Calculated properties

Formula & Space group & Functional & Result \\
\hline
Pd2CuAl & P4/mmm, #123 & r²SCAN & states at the Fermi level 0.29 per eV per atom \\
Y2IrGa6 & C2/m, #12 & r²SCAN & volume 18.4 Å³ per atom \\
Y2NbMnSi2 & P-4m2, #115 & r²SCAN & bulk modulus 94 GPa \\
K3H2Br3 & C2/m, #12 & r²SCAN+rVV10 & energy above hull 40 meV/atom; cohesive energy 2.93 eV/atom; density 2.41 g/cm³ \\
C4H8ClCuOS & P21/c & r²SCAN+rVV10 & elastic constant (C11) 22.2 GPa; elastic constant (C12) 13.6 GPa; elastic constant (C13) 9.1 GPa; elastic constant (C22) 34.2 GPa; elastic constant (C23) 12.4 GPa; elastic constant (C33) 34.2 GPa \\
Tutton salt Tl2Ni(SO4)2·6H2O & - & r²SCAN+U & other spins edge below the valence band top 0.04 eV; other spins edge above the conduction band bottom 0.29 eV \\
CsP3O8 & P-3, #147 & r²SCAN & mean Bader basin volume (Cs) 36.9 Å³; mean Bader basin volume (P) 2.7 Å³; mean Bader basin volume (O) 14.5 Å³ \\
CsK3Au4 & R-3m & r²SCAN & nearest neighbours (K–Au) 3.34 Å; nearest neighbours (Cs–Au) 3.55 Å \\
Na2RuCl6 & P21/c, #14 & r²SCAN shifted to the HSE06 gap & computed onset above band gap 0.00 eV; onset of direct absorption at 10 per μm 1.99 eV; direct absorption at 589 nm 11 per μm; efficiency of an ideal solar cell 0.5 μm thick by direct absorption 20.0 % \\
C22H4F10N4O2 & P-1, #2 & r²SCAN+rVV10 & distance to the next valence band 0.46 eV \\
Y2ScCu & P4mm, #99 & r²SCAN & states at the Fermi level per eV per atom of its element (Y 4d) 1.06; states at the Fermi level per eV per atom of its element (Sc 3d) 0.83; states at the Fermi level per eV per atom of its element (Cu 3d) 0.11 \\
Ba3ScMo2O9 & Cm & HSE & sizes of the largest moments within atomic spheres (Mo) 0.96 μB \\